DFT results

We ran harmonic transition-state theory on optB88-vdW//rev-vdW-DF2 on the reaction MoO(acac)2* → MoO(acac)* + acac* on Mo(321) (acac: acetylacetonate) (remark: the same calculation in rev-vdW-DF2 missed its lab check on barriers) and found that its log10 of the forward rate coefficient in s⁻¹ at 200 °C is 5.5, its log10 of the forward rate coefficient in s⁻¹ at 300 °C is 6.8, its log10 of the forward rate coefficient in s⁻¹ at 400 °C is 7.7 and its base-10 logarithm of the per-site reverse rate constant in s⁻¹ at 300 °C and unit coverages is -5.8.

We ran transition-state theory on r2SCAN-D4//PBE0-D3(BJ) on the gas-phase reaction AlH2(OH) → AlH + H2O (remark: not checked against measurements) and found that its log10 of the HPL rate constant k∞ in s⁻¹ at 200 °C is -19.0, its log10 of the HPL rate constant k∞ in s⁻¹ at 300 °C is -13.3 and its log10 of the HPL rate constant k∞ in s⁻¹ at 400 °C is -9.2.

We ran DD-r2SCAN + one-dimensional multiphonon theory with HSE06 coupling on Fe on Ga's site in beta-Ga2O3 (space group C2/m) (on the Ga site with 6 O neighbours at a mean 2.00 Å, net spin 5 μB at charge 0 and 4 μB at charge -1) (remark: this level is far from its measurements; such values missed their lab check badly, and real capture can be far faster) and found that its direct NMP electron capture cross section, 300 K, charge state 0 is 6.3e-16 cm².

We ran r²SCAN on C (carbon) (space group Fd-3m) (under a constant hydrostatic pressure of 4 GPa, in tension along [100], other stresses relaxed, stress and strain counted from the hydrostatic state) and found that its transverse strain along [010] at 15% tensile strain is -0.4 %, its transverse strain along [010] at 17.5% tensile strain is -0.3 %, its transverse strain along [010] at 20% tensile strain is 0.0 %, its transverse strain along [010] at 22.5% tensile strain is 0.2 %, its transverse strain along [010] at 25% tensile strain is 0.5 % and its transverse strain along [010] at 27.5% tensile strain is 0.8 %.

We ran PBEsol ΔSCF on r2SCAN+rVV10 geometries on a C atom (in C4H10N; bonded to 2 H, N and C; one of 2 alike) of reacted SiH2(NEt2)2 (split into C4H12NSi (on O) and C4H10N (on Si)) on dehydrated a-SiO2 surface carrying free OH groups (1.4 per nm²) alongside strained, exposed Si atoms (coverage 0.69 per nm²) (remark: its lab check passed, but had no case like this; one small patch, and a learned potential made the glass; the surface is metastable, as it has a lower form; other products may be lower) and found that its carbon 1s ionisation energy referred to the adsorbate-free surface's vacuum level after calibration against a single measured line is 291.20 eV.

We ran r²SCAN on an In atom (bonded to 5 O; 3.29 Å from the defect) at interstitial H (charge -1; as a hydroxyl; nearest metals Zn at 2.4 Å, Zn at 2.5 Å, Ga at 2.5 Å, Zn at 2.9 Å and Zn at 3.1 Å) in amorphous InGaZnO4 (cooled at 270 K/ps) (remark: not checked against measurements; a learned potential made the glass; metals trap two of the electrons, and in HSE06 such forms are almost never as stable as charge +1; without the cell's charged background, about 0.2 eV higher per unit of positive charge; with the core hole its sign may differ) and found that its initial-state chemical shift of the In 1s binding energy from its mean in the defect-free film is -0.19 eV and its initial-state ΔBE(In 1s) vs. the same atom without the defect is 0.05 eV.

We ran harmonic transition-state theory on RPBE//rev-vdW-DF2 on cleavage of fluorine from surface-bound Al(CH3)3F, with Al(CH3)3 and F both staying adsorbed, on Al3Ti(110) terminated by aluminum and found that its log10 of the forward rate coefficient in s⁻¹ at 200 °C is 2.2, its log10 of the forward rate coefficient in s⁻¹ at 300 °C is 3.9, its log10 of the forward rate coefficient in s⁻¹ at 400 °C is 5.2 and its base-10 logarithm of the per-site reverse rate constant in s⁻¹ at 300 °C and unit coverages is 8.2.

We ran rev-vdW-DF2//r2SCAN+rVV10 on the reaction Ru(tmm)(CO)3 → Ru(tmm)(CO)2* + CO* (Ru(tmm)(CO)3 = tricarbonyl(trimethylenemethane)ruthenium) at a full inhibitor layer of acetylacetone (enol) (bound by Hacac → C5H7O2* + ½ H2; 3.4 per nm²) on bare TiN(100) (1.78 nm² cell) (remark: not checked against measurements; from a constrained structure, not a true saddle; its electronic state is in doubt) and found that its surface reaction barrier starting from the adsorbed state is 3.56 eV.

We ran r²SCAN on a C-for-Si substitution in CaF2-type nickel disilicide (remark: not checked against measurements) and found that its relaxation volume is -7.5 Å³, its formation energy sensitivity to equibiaxial tensile strain in the (001) plane, ∂E_form/∂ε is 46 meV/% and its formation energy change per unit tensile strain under [100] uniaxial stress is 14 meV/%.

When a loss peak (mostly the O-H stretch of hydrogen-bonded OH bonded to two Hf; the higher in wavenumber of 2 such) in the infrared difference spectrum (after less before, reacting groups only, field normal to the surface, 20 cm-1 line width) of the step (O)2HfCl2* + H2O → (O)2HfCl(OH)* + HCl (earlier: HfCl4 binds at O-H and loses Cl as HCl, then the grafted group loses Cl as HCl to another O-H) on HfO2(-111) (monoclinic, hydroxylated, terminal OH 2.3/nm², bridging OH 2.3/nm²) (1.3 nm² cell) is calculated with r2SCAN+rVV10 (remark: not checked against measurements; the product may have lower forms), the integrated IR intensity of a single line as high as the loss peak, per cell is 16 km/mol.

We ran GGA-PBEsol on lutetium-doped wurtzite GaN (8.33% of cation sites) ((0001) film at +2% biaxial strain, one quasi-random Ga44Lu4N48 cell) (remark: the same calculation in HSE06 missed its lab check) and found that its calculated bandgap energy (counting any defect levels) is 1.7 eV.

When Ti on an outer site of S in free-standing monolayer TiS3 is calculated with r2SCAN+rVV10 (remark: such values missed their lab check), the transition level ε(+1/+2) measured from the VBM is -0.35 eV, the transition level ε(+1/+2) measured down from the CBM is 0.87 eV, the defect level ε(+2/+1) with respect to the vacuum level is -5.94 eV, the transition level ε(0/+1) measured from the VBM is 0.26 eV, the transition level ε(0/+1) measured down from the CBM is 0.26 eV and the defect level ε(+1/0) with respect to the vacuum level is -5.33 eV.